1. Na2Mn3F12 [P312]: r2SCAN+U (remark: the magnetic order is undecided) net spin moment 0.65 μB/atom
2. CdSO4 [P3121]: r2SCAN net spin moment 0.00 μB/atom
3. SmSCl [Pmmn, #59]: PBE (remark: 4f moments left out) net spin moment 0.00 μB/atom
4. CuMnWCl6 [P3, #143]: r2SCAN+U (remark: the magnetic order is undecided) net spin moment 0.22 μB/atom
5. KNiRuF7 [Imma, #74]: r2SCAN (remark: the magnetic order is undecided) net spin moment 0.00 μB/atom
6. Pt2Si3 [P63/mmc]: r2SCAN net spin moment 0.00 μB/atom
7. Re2TeSe3 [P-1, #2]: r2SCAN+rVV10 net spin moment 0.00 μB/atom
8. Tl2PtS2 [Immm, #71]: r2SCAN net spin moment 0.00 μB/atom
9. CaRu2As2 [I4/mmm, #139]: r2SCAN net spin moment 0.00 μB/atom
10. K2Ni3Se4 [Fddd, #70]: PBE net spin moment 0.00 μB/atom
11. Ta2RhIrSn2 [P-4m2, #115]: r2SCAN+rVV10 net spin moment 0.00 μB/atom
12. Fe6GeSi [P4/mmm, #123]: r2SCAN net spin moment 1.77 μB/atom
13. Zr2VW3 [R-3m, #166]: PBE net spin moment 0.00 μB/atom
14. LaPt2Sn [P6_3/mmc, #194]: r2SCAN net spin moment 0.00 μB/atom
15. Li5Fe3Al2O10 [Pm, #6]: r2SCAN+U net spin moment 0.00 μB/atom
16. AsN3S20Cl4 [Pm, #6]: r2SCAN+D4 net spin moment 0.00 μB/atom